r²SCAN+rVV10 predicts that CsSnVSe4 (cesium tin vanadium selenide) (space group P21) has an average volume per atom of 31.9 Å³ per atom.

r²SCAN+rVV10 gives LiCdP (lithium cadmium phosphide) (space group P63mc) an average volume per atom of 18.6 Å³ per atom.

r2SCAN gives Na2CoP2O7 (space group P-1) an average volume per atom of 11.5 Å³ per atom.

r2SCAN predicts that TlYO3 (thallium yttrium oxide) (space group R-3) has an average volume per atom of 14.5 Å³ per atom.

r²SCAN+rVV10 gives Mg2SnSe4 (magnesium tin selenide) (space group I-4) an average volume per atom of 27.5 Å³ per atom.

HSE06 predicts that Hf2GeO6 (space group C2/c) has an average volume per atom of 10.8 Å³ per atom.

r2SCAN predicts that Y4Cu3AuO12 (yttrium copper gold oxide) (space group Pm) has an average volume per atom of 12.4 Å³ per atom.

r²SCAN+rVV10 gives Bi3SbTe3 (space group R3m) an average volume per atom of 34.0 Å³ per atom.

r²SCAN+rVV10 gives Pb6Mg2Ge11O30 (space group R-3) an average volume per atom of 13.7 Å³ per atom.

r2SCAN predicts that the Ti-Fe-Ga compound TiFe6Ga6 (space group Immm) has an average volume per atom of 13.7 Å³ per atom.

r2SCAN predicts that Sm2Zn5As6 (samarium zinc arsenide) (space group P3m1) has an average volume per atom of 22.5 Å³ per atom.

r²SCAN+rVV10 predicts that Y3Mn4ZnAl (space group C2/m) has an average volume per atom of 19.7 Å³ per atom.